First-principles data

1. Ba4Ca4Ga3Sn (P1): r²SCAN density 3.881 g/cm³, mean distance to the nearest neighbour 3.253 Å, lattice constant a 7.676 Å, lattice constant b 7.942 Å, lattice constant c 8.799 Å, mean distance from Ga to its 11 nearest neighbours 3.444 Å
2. Cd1 Pt3 (P-6m2): r²SCAN density 18.04 g/cm³, mean distance to the nearest neighbour 2.826 Å, lattice constant a 2.826 Å, lattice constant c 9.288 Å, mean distance from the Cd site to its 12 nearest neighbours 2.828 Å
3. B1 C1 La2 Rh6 (Fm-3m): GGA-PBEsol density 10.22 g/cm³, mean distance to the nearest neighbour 2.261 Å, lattice constant a 8.420 Å, mean distance from the La site to its 12 nearest neighbours 2.977 Å
4. Sn2 Te6 Zr1 (C2/m): rVV10 density 6.149 g/cm³, mean distance to the nearest neighbour 3.005 Å, lattice constant a 14.29 Å, lattice constant b 4.165 Å, lattice constant c 10.04 Å, β of the conventional cell 98.19 °
5. LaMg6In2 (P4/mmm): GGA-PBEsol density 3.880 g/cm³, mean distance to the nearest neighbour 2.967 Å, lattice constant a 4.598 Å, lattice constant c 10.41 Å, mean distance from the La site to its 16 nearest neighbours 3.675 Å
6. CdZn2Se2Te (Cmc21): r²SCAN density 5.534 g/cm³, mean distance to the nearest neighbour 2.526 Å, lattice constant a 12.75 Å, lattice constant b 7.261 Å, lattice constant c 6.856 Å, mean distance from the Zn site to its 4 nearest neighbours 2.510 Å
7. Ag2 Ir1 Mg6 (P-3m1): r²SCAN density 5.586 g/cm³, mean distance to the nearest neighbour 2.735 Å, lattice constant a 4.664 Å, lattice constant c 8.736 Å, mean distance from the Ag site to its 14 nearest neighbours 3.053 Å
8. HfNbC (Pmn21): r²SCAN density 10.32 g/cm³, mean distance to the nearest neighbour 2.215 Å, lattice constant a 3.250 Å, lattice constant b 5.318 Å, lattice constant c 5.275 Å, mean distance from the Nb site to its 3 nearest neighbours 2.198 Å
9. Ba3 Hf3 P4 Sb2 (P-1): r²SCAN density 6.721 g/cm³, mean distance to the nearest neighbour 2.812 Å, lattice constant a 7.085 Å, lattice constant b 7.139 Å, lattice constant c 7.757 Å, mean distance from P to its 3 nearest neighbours 2.695 Å
10. Cl2 Te2 Zr1 (C2/m): r²SCAN+D3(BJ) density 4.963 g/cm³, mean distance to the nearest neighbour 2.623 Å, lattice constant a 6.669 Å, lattice constant b 12.85 Å, lattice constant c 7.233 Å, β of the conventional cell 115.7 °
11. Ca3 O8 Sn2 Sr1 (Pm): r²SCAN density 5.047 g/cm³, mean distance to the nearest neighbour 2.163 Å, lattice constant a 5.829 Å, lattice constant b 3.289 Å, lattice constant c 9.837 Å, β of the conventional cell 90.19 °
12. Al4 In1 Sb5 (I-4m2): r²SCAN density 4.523 g/cm³, mean distance to the nearest neighbour 2.693 Å, lattice constant a 4.421 Å, lattice constant c 31.24 Å, mean distance from the Sb site to its 4 nearest neighbours 2.707 Å